Calculated properties

Calculations on Nb₁₂Pd₃In (space group Pmmm) with r²SCAN yield an interband ε2 (3 eV) of 15 and an interband ε2 (5 eV) of 11.

With r²SCAN, we obtain for Ni2PtCu2Zn2 (space group C2/m) an interband ε2 (0.5 eV) of 69, an interband ε2 (0.75 eV) of 47, an interband ε2 (1 eV) of 39, an interband ε2 (1.25 eV) of 32, an interband ε2 (1.5 eV) of 25 and an interband ε2 (2 eV) of 19.

Calculations on LaRhZn11 (space group C2/m) with r²SCAN yield an interband ε2 (3 eV) of 14 and an interband ε2 (5 eV) of 6.5.

Calculations on LaFe₂B₂ (space group I4/mmm) with r²SCAN yield an interband ε2 (3 eV) of 15 and an interband ε2 (5 eV) of 7.1.

With r2SCAN+rVV10, we obtain for In₂Sn₃Bi₂ (space group Pnnm) an interband ε2 (0.5 eV) of 219, an interband ε2 (0.75 eV) of 138, an interband ε2 (1 eV) of 98, an interband ε2 (1.25 eV) of 74, an interband ε2 (1.5 eV) of 49 and an interband ε2 (2 eV) of 24.

With r²SCAN, we obtain for Y2Ru5ZnB2 (space group P4/mbm) an interband ε2 (3 eV) of 13 and an interband ε2 (5 eV) of 10.

Calculations on TbTiSi (space group P4/nmm) with r²SCAN yield an interband ε2 (3 eV) of 12 and an interband ε2 (5 eV) of 7.3.

Calculations on Ba2CaMg9 (space group R-3m) with r²SCAN yield an interband ε2 (0.5 eV) of 121, an interband ε2 (0.75 eV) of 61, an interband ε2 (1 eV) of 34, an interband ε2 (1.25 eV) of 19, an interband ε2 (1.5 eV) of 14 and an interband ε2 (2 eV) of 12.

With r²SCAN, we obtain for ThCu2Si2 (space group I4/mmm) an interband ε2 (0.5 eV) of 41, an interband ε2 (0.75 eV) of 29, an interband ε2 (1 eV) of 28, an interband ε2 (1.25 eV) of 25, an interband ε2 (1.5 eV) of 23 and an interband ε2 (2 eV) of 19.

Calculations on LaRuZn₂ (space group Pnma) with r²SCAN yield an interband ε2 (0.5 eV) of 28, an interband ε2 (0.75 eV) of 27, an interband ε2 (1 eV) of 23, an interband ε2 (1.25 eV) of 28, an interband ε2 (1.5 eV) of 29 and an interband ε2 (2 eV) of 22.

With r²SCAN, we obtain for Ba2Ir2In (space group Immm) an interband ε2 (0.5 eV) of 25, an interband ε2 (0.75 eV) of 23, an interband ε2 (1 eV) of 25, an interband ε2 (1.25 eV) of 21, an interband ε2 (1.5 eV) of 15 and an interband ε2 (2 eV) of 16.

Calculations on Ti6AlP2 (space group P-62m) with r²SCAN yield an interband ε2 (0.5 eV) of 39, an interband ε2 (0.75 eV) of 38, an interband ε2 (1 eV) of 39, an interband ε2 (1.25 eV) of 48, an interband ε2 (1.5 eV) of 35 and an interband ε2 (2 eV) of 19.